With r2SCAN, we obtain for BaMg2RhH8 (space group P-3m1, No. 164) a net moment of 0.00 μB/atom.

Calculations on LiPN2 (space group I-42d) with r²SCAN+rVV10 yield a net moment of 0.00 μB/atom.

With r²SCAN+rVV10, we obtain for Sr2Ge2Se5 (space group P21/c) a net moment of 0.00 μB/atom.

Calculations on Cu2GeTeSe2 (space group Imm2) with r2SCAN yield a net moment of 0.00 μB/atom.